Simulation summary

amorphous InGaZnO4 (cooled at 270 K/ps), Ga atom (bonded to 4 O; 3.64 Å from the defect) at an O vacancy holding two H (charge +2; as one H on metal and a hydroxyl; the missing O was bonded to 2 In and 2 Ga; nearest metals Ga at 1.8 Å, In at 2.0 Å, Ga at 2.4 Å, In at 2.6 Å and In at 3.7 Å); HSE06 on r2SCAN geometries (remark: such values missed their lab check; a learned potential made the glass); ⁷¹Ga quadrupole coupling constant (C_Q): -19.3 MHz